DFT results

- (11-20) FePdSi4 surface in R-3m, film 3.8 angstroms in thickness: LDA work function 5.00 eV
- MgO4Sn3 in I4mm, freestanding sheet, 1L: SevenNet-0+D3(BJ) (machine-learned potential) formation energy -1.52 eV/atom
- AgCuIn2Te4 in I-4, Cd substitutional on In (site 1 of 2), site fraction 1/8: TPSS calculated gap between filled and empty levels 0.000 eV
- HfPtSSeTe2, freestanding sheet: rev-vdW-DF2 (remark: doubtful) density of states within about 0.4 eV of the Fermi level 0.252 states/eV per atom
- niobium disulfide, neutral vacant S site in a sheet, Nb-rich case, periodic cell with 36 atoms: PET-OMat-S (machine-learned potential) formation energy 0.50 eV
- AgGeTi, slab cut parallel to the (10-10) plane, around 12 Å in thickness, indices relative to the ordered structure's axes, outermost Ag exchanged for Tl: WC magnetic moment 0.04 μB/atom
- GaAlAs2 in R3m, (11-20) surface, 4.0 Å film: HSE06 electron affinity 3.42 eV
- N3Sc2V in P-3m1, Ti substitutional on vanadium, site fraction 1/4: optB88-vdW density of states within about 0.4 eV of the Fermi level 0.319 states/eV per atom